## m-HfO2(-111) surface with mixed hydroxylation, 2.3 bridging and 2.3 terminal OH per nm², reaction O-H* + CoCp(CO)2 → O-Co(CO)2* + CpH (first ligand exchange), 1.31 nm² cell
r²SCAN+rVV10 results
zero-point correction to the adsorption energy before reaction: 0.02 eV
zero-point correction to the reaction energy (from the separated reactants to the separated products): -0.06 eV

## (110) surface of molybdenum with a 2×1 superstructure of oxygen in threefold hollows at half-monolayer coverage, surface Mo atom (bonded to O and 10 Mo, and to Co of the adsorbate; 1.1 Å below the adsorbate-free surface's top heavy atom) beside reacted dicobalt hexacarbonyl tert-butylacetylene (rearranged), coverage 0.55 per nm²
PBEsol ΔSCF on r²SCAN+rVV10 geometries results
remark: its lab check passed, but had no case like this; other products may be lower
core-level Mo 3d5/2 binding energy (from the Fermi level, calibrated to one measured line): 228.02 eV
core-level Mo 3d5/2 binding-energy shift (relative to the substrate's own line): 0.12 eV

## the aqueous cleavage of the Al-O bond of AlCl2(H2O)-OAl(OH)2(H2O) (a cluster model of Al2O3) by F⁻, 3 further explicit waters, etchant at 1 mol/L, a path on which the metal first binds the new group
PBE0-D3(BJ)/SMD//B3LYP-D4 results
remark: this method missed its lab check; the change with temperature is unreliable; the metal has fewer neighbors than in many solids, so may react far more easily than its film; the metal may hold too few waters; ωB97M-V's barriers on metals are below measured ones; forms with a further bridge, which can be much lower, were left out
log10 of the Eyring rate per bond in s⁻¹ (80 °C, 1 mol/L of etchant): 7.0

## alpha-GeSe (space group Pnma), Gd on Ge's site
r²SCAN+rVV10 results
Bader charge of the Gd atom (defect charge +1): 1.82 e

## ZrC (space group Fm-3m), Y on Zr's site, rich limits set by the pure elements or spontaneous vacancies, ignoring other compounds
r²SCAN results
remark: not checked against measurements
solution energy (Zr-rich, Y from bulk Y): 0.82 eV
solution energy (C-rich, Y from bulk Y): -0.32 eV

## the aqueous cleavage of the Ge-O bond of Ge(OGeH3)(OH)2-OGeH3 (a cluster model of GeO2) by H3PO4, 3 further explicit waters, etchant at 1 mol/L, associative path
PBE0-D3(BJ)/SMD//B3LYP-D4 results
remark: this method missed its lab check; in ωB97M-V/SMD it lies below a neighboring minimum, so is no barrier from that side
Gibbs energy of the first transition state relative to the separated reactants (Ge-O forms and H transfer, 25 °C): 19.4 kJ/mol

## α-alumina, Hf–Ca defect pair (Hf_Al–Ca_Al), charge +2, spin 1, about C1 symmetry, nucleus: Al with 6 O at 1.79 to 2.20 Å, 2.2 Å from the atom with the most spin
DD-PBE0 on HSE06 geometries results
quadrupole coupling eQVzz/h of ²⁷Al: -6.79 MHz
net spin on the atom (in its Voronoi cell): -0.008 electrons

## amorphous In-Ga-Zn oxide (In:Ga:Zn = 5:1:6), In atom (neighbours O at 2.14, 2.14, 2.17, 2.20, 2.25 and 2.25 Å; nearest metal Zn at 2.89 Å; 5.0 Å from the defect) at an O vacancy holding one H (charge 0; as H on metal; the missing O was bonded to 1 In, 1 Ga and 1 Zn; nearest metals Zn at 1.7 Å, Ga at 1.8 Å, In at 2.3 Å, Zn at 3.4 Å and Zn at 3.5 Å)
HSE06 on r²SCAN geometries results
remark: a learned potential made the glass; it may ionize in a larger cell; this form is never the stable one in HSE06
net s spin on the atom (in its PAW sphere): 0.003 electrons
net p spin on the atom (in its PAW sphere): 0.004 electrons
net d spin on the atom (in its PAW sphere): 0.002 electrons